Computed values

crystal & space group & system & functional & remark & result \\
\hline
FeCo2Pt5Ni2 & P4/mmm & - & DFT-HSE06 & doubtful: it includes the strain energy of another functional's geometry & formation energy per atom -0.4 eV/atom \\
Fr$_2$ScTlBr$_6$ & Fm$\bar{3}$m & neutral Tl self-interstitial (Tl$_\text{i}$), cell size N$_{atoms}$ = 30 & DFT-PBEsol & - & total spin magnetic moment of the cell 1 Bohr magnetons; largest local magnetic moment (spin contribution) 0.201 Bohr magnetons \\
IrPTe & P2$_1$/c & - & DFT-r2SCAN & - & m$_e$* 0.73 mₑ \\
La$_3$AuAl$_3$Si$_2$ & P31m & neutral antisite Al on the Si sublattice (AlSi), cell size N$_{atoms}$ = 27 & DFT-PBEsol & - & density of electronic states g(E) within roughly 0.4 eV on either side of the Fermi level 0.487 states/eV per atom \\